DFT results

r2SCAN run on Y4SeS2 (R-3m, rhombohedral), face: (1 0 7) finished: surface energy γ of the (107) face with its energetically favored termination = 0.72 J m⁻², electron work function ϕ of the (107) facet in its energetically favoured termination = 2.75 eV